Formula; System; Theory; Remark; Net s spin on the atom (in its PAW sphere) [electrons]; Net p spin on the atom (in its PAW sphere) [electrons]; Net d spin on the atom (in its PAW sphere) [electrons]
amorphous InGaZnO4 of low density (5.24 g/cm³); "Ga atom (neighbours O at 1.84, 1.85 and 1.85 Å; nearest metal Ga at 2.77 Å; 1.82 Å from the defect) at an O vacancy (charge +1; the missing O was bonded to 2 Ga and 1 Zn; nearest metals Ga at 1.6 Å, Ga at 1.8 Å, Zn at 2.0 Å, Zn at 3.1 Å and Ga at 3.7 Å)"; HSE06 on r2SCAN geometries; "a learned potential made the glass; this form is never the stable one in HSE06"; 0.034; 0.070; 0.021